Crystal; Symmetry; Case; Functional; Remark; e²qQ/h of ²⁷Al [MHz]; Voronoi spin population of the atom [electrons]
wurtzite AlN; P6₃mc; Be_Al–Zn_Al pair, charge +1, spin 3/2, about Cs symmetry, nucleus: Al with 4 N at 1.87 to 1.90 Å, 1.89 Å from the atom with the most spin, mean of 2 alike; PBEsol on HSE06 geometries; "a lower, rearranged state exists; a state with opposed spins is lower; the ground state is unsure; not a gapped ground state in this method"; 4.57; 0.001